TbInSe2 in R-3m | DFT (r2SCAN) | modulus of rigidity 24 GPa | modulus of elasticity 60 GPa
RhGeTe in P2_1/c | r2SCAN+rVV10 | modulus of rigidity 75 GPa | modulus of elasticity 187 GPa
BeInSiN3 in Cc | DFT (r2SCAN) | modulus of rigidity 120 GPa | modulus of elasticity 298 GPa
GdAg15Al7[BO3(OH)](BO4)7 in P1 | DFT (r2SCAN) | modulus of rigidity 44 GPa | modulus of elasticity 118 GPa
RbCdSF in P6_3mc | r2SCAN+rVV10 | modulus of rigidity 14 GPa | modulus of elasticity 36 GPa
Y2AlCr2F15 in R-3 | DFT (r2SCAN) | modulus of rigidity 29 GPa | modulus of elasticity 57 GPa
HfTa2C3 in Immm | DFT-PBEsol | modulus of rigidity 224 GPa | modulus of elasticity 543 GPa
Cu2Ga2Te3S in C2 | r2SCAN+rVV10 | modulus of rigidity 30 GPa | modulus of elasticity 79 GPa
Ti5CoSb2 in I4/mcm | DFT (r2SCAN) | modulus of rigidity 57 GPa | modulus of elasticity 148 GPa
Li4AgI5 in Pna2_1 | r2SCAN+rVV10 | modulus of rigidity 5 GPa | modulus of elasticity 14 GPa
MgCd4O5 in R-3m | r2SCAN+rVV10 | modulus of rigidity 62 GPa | modulus of elasticity 164 GPa
LiInZr2S6 in I41/amd | r2SCAN+rVV10 | modulus of rigidity 24 GPa | modulus of elasticity 62 GPa
BaNi5Ga3 in P-6m2 | DFT (r2SCAN) | modulus of rigidity 36 GPa | modulus of elasticity 96 GPa
CuMg8Hg6MoTe16 in Cm | r2SCAN+rVV10 | modulus of rigidity 12 GPa | modulus of elasticity 33 GPa
TaCoAl in Imma | DFT (r2SCAN) | modulus of rigidity 121 GPa | modulus of elasticity 300 GPa
In4AsP3 in I-42m | r2SCAN+rVV10 | modulus of rigidity 32 GPa | modulus of elasticity 84 GPa
BaLaHf2N4 in P4mm | DFT (r2SCAN) | modulus of rigidity 35 GPa | modulus of elasticity 97 GPa
orthorhombic LaGaO3 | r2SCAN+U | modulus of rigidity 89 GPa | modulus of elasticity 229 GPa
Sc8In23MoS48 in R3 | DFT (r2SCAN) | modulus of rigidity 31 GPa | modulus of elasticity 82 GPa
La2SnO in P4/nmm | DFT (r2SCAN) | modulus of rigidity 31 GPa | modulus of elasticity 81 GPa
Lu7HfW11SbO48 in P1 | DFT (r2SCAN) | modulus of rigidity 42 GPa | modulus of elasticity 110 GPa
Th10Pt8Sn5 in I4/mcm | DFT (r2SCAN) | modulus of rigidity 37 GPa | modulus of elasticity 99 GPa
BeTiN2 in P6_3mc | DFT (r2SCAN) | modulus of rigidity 123 GPa | modulus of elasticity 315 GPa
Hf3Au2C2 in R-3m | DFT (r2SCAN) | modulus of rigidity 98 GPa | modulus of elasticity 247 GPa